Calculated properties

Formula  System  Theory  Remark  Result
amorphous MgSiO3  reaction Si-O + HF → Si-F + H-O of one molecule with one Si-O bond, at one 1.61 Å bond picked as typical, with the attacked Si bonded to 4 O, and the leaving O to 2 Si and 1 Mg at angles of 126° and 130° to the bond  r2SCAN+rVV10  this method missed its lab check on reaction energies; a learned potential made the glass; other bonds change too; the search is unsure in glasses with a metal; the attacked bond doesn't fully break  reaction energy relative to the gas-phase molecule and the pristine glass (negative = exothermic) 0.01 eV
SiHI3(ads) → SiI3(ads) + H(ads) on CoSi(100) with mixed Co/Si termination  -  r2SCAN+rVV10//rev-vdW-DF2  not checked against measurements; an adsorbate has partly split; the slab's lower magnetic state isn't used  reaction energy with each species adsorbed separately 0.00 eV
surface reaction CH2NH_ads → CH2_ads + NH_ads at the Hf/N-terminated (100) surface of HfN  -  r2SCAN+rVV10//rev-vdW-DF2  not checked against measurements; the program warned about an electronic state  reaction energy with each species adsorbed separately 0.27 eV
pristine Ge(100) with tilted dimers in a p(2×2) arrangement  reaction SnCl4 → SnCl3* + Cl*, 1.28 nm² supercell  r2SCAN+rVV10  not checked against measurements  ΔE_rxn (separated reactants → adsorbed products) -2.57 eV
B/P co-doped amorphous silica (3 B and 2 P per 14 Si, Si28B6P4O75 supercell)  reaction P-O + H2 → P-H + H-O of one molecule with one P-O bond, single reaction site chosen for low E_product, 1.57 Å bond, first shell of attacked P: 4 O, of leaving O: 1 P and 1 Si, θ(P–O–Si) = 163°  r2SCAN+rVV10  this method missed its lab check on reaction energies; the glass is a bond-switching model  reaction energy relative to the gas-phase molecule and the pristine glass (negative = exothermic) -0.23 eV
bare C54-TiSi2(001)  reaction Hf(OiPr)4 → C12H27HfO4* + H* (by C-H scission; Hf(OiPr)4 = tetraisopropoxohafnium), 1.57 nm² cell  RPBE//r2SCAN+rVV10  not checked against measurements; the slab has a lower form  ΔE_rxn (separated reactants → adsorbed products) 0.37 eV
detachment of the C(CHCH3)CHCHCHCHCH ring from Mo(cyclo[C(CHCH3)CHCHCHCHCH])* on Mo(110), with both the ring and Mo remaining adsorbed  -  optB88-vdW//rev-vdW-DF2  this method puts whole depositions too far uphill  reaction energy with each species adsorbed separately -0.22 eV
the reaction Ru(C2H5)Cp(CO)2* → Ru(C2H5)Cp(CO)* + CO* on Ru(10-11)  -  r2SCAN+rVV10//rev-vdW-DF2  this method puts whole depositions too far uphill; a bond is so stretched that an adsorbate may be little more than its pieces  reaction energy with each species adsorbed separately -1.55 eV